First-principles data

According to GGA-PBEsol, YCd3 [Fm-3m] (remark: without LO-TO splitting) has a highest phonon wavenumber at q = 0 (without LO–TO splitting) of 161 cm-1. According to PET-MAD-S 1.6 (machine-learned potential), hexagonal AuBeSb [P6₃mc, No. 186] (remark: without LO-TO splitting) has a highest phonon wavenumber at q = 0 (without LO–TO splitting) of 442 cm-1.